Computed values

crystal; space group; case; theory; result
Hf2TaAl; P4/mmm; -; r2SCAN; "basal-plane resistivity scaling figure of merit (ρ_0λ) 15.27 10⁻¹⁶ Ω m²; ρ_0λ along c 9.378 10⁻¹⁶ Ω m²"
HfGa2Al; I4/mmm, tetragonal; on the lattice of TaGa2Al; PBEsol; "basal-plane resistivity scaling figure of merit (ρ_0λ) 14.73 10⁻¹⁶ Ω m²; ρ_0λ along c 14.29 10⁻¹⁶ Ω m²"
Ag; Fm-3m; -0.8% uniaxial strain along [111]; r2SCAN; "basal-plane resistivity scaling figure of merit (ρ_0λ) 8.567 10⁻¹⁶ Ω m²; ρ_0λ along c 8.447 10⁻¹⁶ Ω m²; strain energy 0.308 meV atom⁻¹; uniaxial stress (tension positive) -0.904 GPa"
SrRhIrGe2; I-4m2, tetragonal; -; PBEsol; "basal-plane resistivity scaling figure of merit (ρ_0λ) 26.42 10⁻¹⁶ Ω m²; ρ_0λ along c 15.35 10⁻¹⁶ Ω m²; Voigt-Reuss-Hill Poisson ratio ν_VRH 0.233; polycrystalline longitudinal elastic wave velocity v_l 4.556 km s⁻¹; speed of sound (shear waves, polycrystal) 2.688 km s⁻¹; Θ_D (elastic) 334.8 K"
Hf2ZrLiN; P4/mmm, tetragonal; -; PBEsol; "basal-plane resistivity scaling figure of merit (ρ_0λ) 12.07 10⁻¹⁶ Ω m²; ρ_0λ along c 11.36 10⁻¹⁶ Ω m²; Voigt-Reuss-Hill Poisson ratio ν_VRH 0.260; polycrystalline longitudinal elastic wave velocity v_l 5.102 km s⁻¹; speed of sound (shear waves, polycrystal) 2.905 km s⁻¹; Θ_D (elastic) 373.3 K"
MoIr; P4/mmm, tetragonal; -; MS-B86bl; "basal-plane resistivity scaling figure of merit (ρ_0λ) 7.005 10⁻¹⁶ Ω m²; ρ_0λ along c 9.042 10⁻¹⁶ Ω m²"
Au3Sb; I4/mmm, tetragonal; -; PBEsol; "basal-plane resistivity scaling figure of merit (ρ_0λ) 11.20 10⁻¹⁶ Ω m²; ρ_0λ along c 11.88 10⁻¹⁶ Ω m²"
AuAg2In; I-4m2, tetragonal; -; BEEF-vdW; "basal-plane resistivity scaling figure of merit (ρ_0λ) 9.873 10⁻¹⁶ Ω m²; ρ_0λ along c 8.532 10⁻¹⁶ Ω m²"
LaZr2Ir2; I4/mmm; -; PBEsol; "basal-plane resistivity scaling figure of merit (ρ_0λ) 13.94 10⁻¹⁶ Ω m²; ρ_0λ along c 19.90 10⁻¹⁶ Ω m²; Voigt-Reuss-Hill Poisson ratio ν_VRH 0.388; polycrystalline longitudinal elastic wave velocity v_l 4.133 km s⁻¹; speed of sound (shear waves, polycrystal) 1.768 km s⁻¹; Θ_D (elastic) 211.6 K"
Ba2Al3Si; P-6m2, hexagonal; -; PBEsol; "basal-plane resistivity scaling figure of merit (ρ_0λ) 16.02 10⁻¹⁶ Ω m²; ρ_0λ along c 135.1 10⁻¹⁶ Ω m²; Voigt-Reuss-Hill Poisson ratio ν_VRH 0.234; polycrystalline longitudinal elastic wave velocity v_l 4.728 km s⁻¹; speed of sound (shear waves, polycrystal) 2.787 km s⁻¹; Θ_D (elastic) 300.8 K"
PtPd2Au; P4/mmm, tetragonal; on the lattice of PtPd2Cu; PBEsol; "basal-plane resistivity scaling figure of merit (ρ_0λ) 5.216 10⁻¹⁶ Ω m²; ρ_0λ along c 5.657 10⁻¹⁶ Ω m²"
alpha-ditantalum carbide; -; -; PBEsol; "basal-plane resistivity scaling figure of merit (ρ_0λ) 24.40 10⁻¹⁶ Ω m²; ρ_0λ along c 19.91 10⁻¹⁶ Ω m²"
aluminium (Al); -; -3.6% uniaxial strain along [111], other dimensions held; PBEsol+D3; "basal-plane resistivity scaling figure of merit (ρ_0λ) 4.955 10⁻¹⁶ Ω m²; ρ_0λ along c 5.366 10⁻¹⁶ Ω m²"
ZnZr2N; R3m, rhombohedral; -; r2SCAN; "basal-plane resistivity scaling figure of merit (ρ_0λ) 14.50 10⁻¹⁶ Ω m²; ρ_0λ along c 20.96 10⁻¹⁶ Ω m²"
La2LiZnSi2; P-6m2, hexagonal; -; PBEsol; "basal-plane resistivity scaling figure of merit (ρ_0λ) 24.30 10⁻¹⁶ Ω m²; Voigt-Reuss-Hill Poisson ratio ν_VRH 0.235; polycrystalline longitudinal elastic wave velocity v_l 5.007 km s⁻¹; speed of sound (shear waves, polycrystal) 2.949 km s⁻¹; Θ_D (elastic) 348.6 K"
CaRhN; P4/mmm, tetragonal; -; PBEsol; "basal-plane resistivity scaling figure of merit (ρ_0λ) 36.36 10⁻¹⁶ Ω m²; ρ_0λ along c 4.228 10⁻¹⁶ Ω m²"